compound & system & functional & remark & result \\
\hline
AlN & substitutional Mg impurity at the Al site neighboring a substitutional Ge impurity at the Al site ($\mathrm{Mg_{Al}}$–$\mathrm{Ge_{Al}}$), charge -1, spin 1/2, about C1 symmetry, nucleus: Al with 4 N at 1.86 to 1.91 Å, 3.15 Å from the atom with the most spin & r2SCAN on HSE06 geometries & this charge is never the stable one & ²⁷Al C$_Q$ 2.34 MHz; net spin within the atom's Voronoi cell 0.009 electrons \\
α-cristobalite SiO2(101) with 4.9 single silanols per nm² & band of the rock of CH3 bonded to N (the higher in wavenumber of 2 such; one mode per cell) at the reacting site after the step O-HfCl3* + Me2NNH2 → O-HfCl2(NHNMe2)* + HCl (earlier: HfCl4 binds at O-H and loses Cl as HCl), 1.6 nm² cell & DFT (PBEsol) & not checked against measurements; the product may have lower forms; rough, from few k-points & infrared band strength per cell, summed over the two in-plane axes 2.1 km/mol \\
gas-phase abstraction pathway from RuF5 + CH3 to RuF4 + CH3F & - & ωB97M-V//ωB97X-D3(BJ) & - & Eckart tunneling coefficient of the highest-lying transition state at 100 °C 1; Eckart tunneling coefficient of the highest-lying transition state at 200 °C 1; Eckart tunneling coefficient of the highest-lying transition state at 300 °C 1; Eckart tunneling coefficient of the highest-lying transition state at 400 °C 1 \\
niobium-doped Ga$_2$O$_3$ in the α (R-3c) phase (Nb on 3.12% of Ga sites, 1.3×10²¹ Nb atoms per cm³) & periodic array of neutral dopants, at the undoped r2SCAN lattice, no spin-orbit coupling & LAK on r2SCAN geometries & not checked against measurements & M$_{rms}$·V$_{cell}$ for dopant scattering of electrons (q = 0.70 Å⁻¹, states 1.31 eV from E$_c$) 39 eV Å³ \\